Simulation summary

| crystal | system | functional | remark | energy of the crystal that it was cut from relative to the bulk monoclinic (P21/c) phase [meV per cation] |
|---|---|---|---|---|
| substrate-free HfO₂ film with a thickness of 2 cation layers, cut parallel to the (111) plane of the polar Pca21 crystal | polar c axis, in-plane lattice parameters relaxed, as-cut surface areas, clean surfaces, faces labeled by the as-cut polarization | LDA on r2SCAN+rVV10 geometries | not checked against measurements | 48.6 |
| substrate-free Hf₀.₅Zr₀.₅O₂ film with a thickness of 8 cation layers, cut parallel to the (111) plane of the polar Pca21 crystal | polar c axis, layer-by-layer Hf/Zr ordering, 4 adsorbed H₂O per face per 45 Å² surface unit cell | r2SCAN+rVV10 | not checked against measurements | 38.7 |